Computed values

Formula, Symmetry, System, Theory, Remark, Result, experiment
hexagonal LuPO4 (lutetium phosphate), P6222, -, r2SCAN, -, calculated lowest direct bandgap 6.07 eV, LuPO4 (I41/amd): band gap 8.3 eV
SrZnI4, I222, -, r2SCAN+rVV10, -, net magnetization 0.0 μB per atom, -
orthorhombic K4HfTe3Br2, Cmcm, -, r2SCAN+rVV10, without LO-TO splitting, highest-frequency Γ mode without LO–TO splitting 166 cm-1, -
tetradymite-type Sb2Te2S, -, -, r2SCAN, -, optical permittivity ε_opt 21.18; frequency of the lowest-lying optic mode at the zone centre 39 cm-1; highest phonon frequency at Γ with the non-analytical term correction 226 cm-1; mean polar phonon frequency 73 cm-1, -
defect chalcopyrite ZnGa2Se4, I-4, -, r2SCAN, -, volume per atom 24 A^3/atom, -
monoclinic ordered Hf0.5Zr0.5Se0.5S2.5, Pm, -, HSE06+D3, -, volume per atom 20 A^3/atom, -
rhombohedral Bi2Se3, R-3m, -, r2SCAN+rVV10, -, lowest optical phonon frequency 40 cm-1; highest phonon frequency at Γ with the non-analytical term correction 183 cm-1, -
monoclinic ZrCl4 (zirconium tetrachloride), C2/m, -, r2SCAN+rVV10, -, density 2.88 g cm⁻³; decomposition energy (negative if stable) 44 meV per atom; cohesive energy (E_coh) 4.36 eV atom⁻¹, "ZrCl4 (P2/c): cohesive energy 4.28 eV per atom (heats of formation); ZrCl4 (monoclinic, P2/c): density 2.8 g/cm³"
Li2NiCuP2, P-4m2, -, r2SCAN, -, net magnetization 0.0 μB per atom, -
orthorhombic AlZrF7, Cmme, -, r2SCAN, -, decomposition energy (negative if stable) 38 meV per atom, -
orthorhombic KBiMo2O8, I222, -, r2SCAN, -, calculated E_g 2.8 eV, -
orthorhombic Ag2HgSeBr2, Cmc21, -, r2SCAN+rVV10, -, volume per atom 27 A^3/atom, -
tetragonal Li6SiSb, P4/mmm, -, PBEsol, -, logarithmic average phonon frequency ω_log 22.9 meV; λ × mean-squared phonon energy 321 meV², -
monoclinic FrHBr2, C2/m, -, PBEsol, -, density 4.87 g cm⁻³, -
cubic ScNiAs, F-43m, -, derived from perturbation theory for the dielectric response (r2SCAN), -, maximum principal refractive index n_max 3.99; mean Born dynamical charge on Ni -2.48 e, -
tetragonal AcAl2Si2, I4/mmm, "wavelength: 555, thickness: 10", "PBEsol, for the best-conducting or the mean polarisation", -, lowest plasmon excitation energy (polarization-averaged or polarized along the best-conducting direction) 13.62 eV, -